DFT results

At the r2SCAN+rVV10 level, orthorhombic BaGd2Te4 [Pnma] shows a magnetic moment of 0.00 μB per atom.

According to r²SCAN, orthorhombic Ca2Co2GeC [Immm] has a mean atomic volume of 17.3 A^3/atom.

According to r2SCAN+U, Co3OF4 [Imm2] has a site magnetic moment (max.) of 2.62 μB, a μ0M of 0.00 T and an energy by which FM order is favored over the best competing order of -26.7 meV per magnetic atom.

According to r²SCAN, orthorhombic La13Ni2Al4 [Immm] has a mean atomic volume of 31.9 A^3/atom.

According to optB86b-vdW, Li2Au2P2S6 [C2/m] has a formation energy per atom of -0.53 eV/atom.

At the HSE06 level, tetragonal CsZnAlAs2 [I-4m2] shows a calculated smallest direct band-gap energy Eg,dir of 1.27 eV.

At the r²SCAN level, cubic BaSrGdNbO6 [F-43m] (remark: the magnetic order is undecided) shows a magnetic moment of 0.70 μB per atom.

According to r2SCAN+rVV10, antiperovskite Ca3SbN has a mass per unit volume of 3.77 g/cc, an energy relative to competing phases of -136 meV atom⁻¹ and an atomization energy per atom of 4.18 eV/atom.

According to PBE, tetragonal GaBN2 [I-42d] has a magnetic moment of 0.00 μB per atom.

According to r²SCAN, hexagonal CsCoCl3 [P6_3/mmc] has a mass per unit volume of 3.63 g/cc and an atomization energy per atom of 3.44 eV/atom.

According to r²SCAN, orthorhombic NaVN2 [Cmce] has a formation energy per atom of -0.82 eV/atom.

According to r²SCAN, rhombohedral NaBiGa2O6 [R3] has a mean atomic volume of 11.3 A^3/atom.

At the r2SCAN+U fit to orders level, cubic Tl2MnF6 [F-43m] (transition: Néel) shows a Weiss constant from a fit to ordered spin states of -215 K, a spin-wave bandwidth from exchange constants fitted to magnetic orderings of 15 meV and a magnon velocity vm by energy-mapping analysis of 9.6 km/s.

At the r²SCAN level, eta-Ta2N3 [Pnma] shows a mean atomic volume of 9.9 A^3/atom.

According to r²SCAN, cubic Na2HgIn [F-43m] has a mean atomic volume of 23.8 A^3/atom.

At the G0W0 with spin-orbit coupling level, monoclinic Cs2TlF5 [C2/m] shows a calculated bandgap of 6.81 eV.